lead tin sulfide (PbSnS2) (Cm, #8) / HSE06@PBE (remark: doubtful: the gap is so narrow that the bands may be crossed or inverted) / theoretical band gap 0.06 eV [measured: PbSnS2 (Pnma): optical gap 1.05 eV]
ordered SnSe0.5Te0.5 (Cm, #8), under uniaxial strain of -0.75% in the [001] direction / rSCAN / energy relative to the unstrained cell 0.292 meV/atom / uniaxial stress, positive in tension -0.343 GPa